Calculated properties

At the phonons at Γ and the response to a field (r2SCAN+rVV10) level, rhombohedral As2BaCe [#166] (temperature: 600, bands: hse06, carriers: holes, doping: 19) shows a static dielectric constant used in AMSET of 28.5 and an effective polar phonon frequency in energy units of 23 meV.

According to DFT-PBEsol, cubic InS3Y4 [#221] has a resistivity of a square wire of width 8 nm at 300 K of 45.8 μΩ-cm.

According to TASK, orthorhombic NaO4ScTi [#62] has a theoretical Eg of 3.45 eV.

At the r2SCAN, with independent particles level, cubic Co3N4Ru [#215] shows a thin-film extinction coefficient (k) at λ = 248 nm of 1.71 and a film refractive index at 248 nm of 1.17.

According to DFT-r2SCAN, the (211) surface of Hf3Ag [Pm-3m] has a specific surface energy of 1.90 J m-2.

At the DFT-r2SCAN level, CoS [F-43m] shows a net spin moment of 0.00 μ_B/atom.

At the DFT-r2SCAN level, orthorhombic PdSc6Te2 [#62] (remark: the magnetic order is undecided) shows a net spin moment of 0.04 μ_B/atom.

At the phonons at Γ and the response to a field (r2SCAN+rVV10) level, ZnSb2 [P21/c] (temperature: 600, bands: hse06, carriers: holes, doping: 19) shows a static dielectric constant used in AMSET of 14.9 and an effective polar phonon frequency in energy units of 17 meV.

At the DD-r2SCANH with spin-orbit coupling level, triclinic Hg3O6V2 [#2] shows a DD-r2SCANH minimum direct gap minus fundamental gap of 0.36 eV.

According to DFT-HSE06, monoclinic Bi2HfO4S [#14] has a theoretical Eg of 1.88 eV.

According to DFT-PBEsol, the tetragonal Al6HfZr(114) surface [#107] has a specific surface energy of 1.58 J m-2.

At the DFT-r2SCAN level, monoclinic O2Sc2Te [#11] shows a bulk modulus of 101 GPa.

At the DFT-HSE06 level, hexagonal Cl2HHo [#194] (remark: 4f levels left out) shows a theoretical minimum vertical gap between the valence and conduction bands of 5.40 eV.

At the DFT-r2SCAN level, the chalcopyrite MgN2Si(101) surface shows a specific surface energy of 2.71 J m-2.

At the DFT-r2SCAN level, monoclinic C3Mo2Sc2 [#12] shows an atomic volume of 13.0 A^3/atom.

At the DFT-r2SCAN level, tetragonal N2WZr2 [#139] shows a shear modulus μ of 157 GPa and an E-modulus of 395 GPa.